Simulation summary

formula  space group  system  method  remark  result
In4AsSb3  I-42m, No. 121  neutral antisite Sb on the As sublattice (SbAs), 32-atom cell, chemical potentials of the pure elements  DFT (LDA)  doubtful: it includes the strain energy of another functional's geometry  defect formation energy 0.1 eV
InAgAuY(110)  F-43m, No. 216  4.9 Å thick layer  DFT (LDA)  -  D(E) averaged from about 0.2 eV below to about 0.2 eV above E_F 0.556 states/eV per atom
SnGe3S6SeTe  R3m, No. 160  -  DFT (r2SCAN)  -  mean atomic volume 22 Å3/atom
Sr2MnS2F2  P-4m2  -  hybrid DFT (HSE06)  -  calculated largest energy gap near the Fermi level 3.833 eV; calculated electronic gap between occupied and empty levels 3.833 eV; max. atomic spin moment m_s 4.387 μB
Mg3Sc4Al  P4/mmm  -  PET-MAD-S 1.6 (machine-learned potential)  -  incompressibility 55 GPa
La2Zn3InAl4  P-4m2  neutral In-on-La antisite, 30-atom cell, from the pure elements  DFT (LDA)  doubtful: it includes the strain energy of another functional's geometry  defect formation energy 3.4 eV
FrLiZnSe2  I-4m2  -  DD-r2SCANH  -  calculated energy band gap 3.4 eV
Al11RuY  P-1, No. 2  -  DFT (PBEsol)  -  D(E) averaged from about 0.4 eV below to about 0.4 eV above E_F 0.417 states/eV per atom
CrCdTlCl6  P312, No. 149  -  DFT (r2SCAN)  -  electron band mass 1.70 m_0
Sn4CuPd2(10-11)  R-3m, No. 166  11.0 Å thick layer  WC  doubtful: it includes the strain energy of another functional's geometry  surface energy 0.8 J/m2
GaTl2LiF6  P-3m1, No. 164  neutral vacancy on the Tl sublattice (VTl), 30-atom cell, chemical potentials of the pure elements  DFT (PBEsol)  -  defect formation energy 3.1 eV
Au2Ag2AsF(010)  Fdd2, No. 43  3.6 Å thick layer  hybrid DFT (HSE06)  -  calculated energy band gap 1.8 eV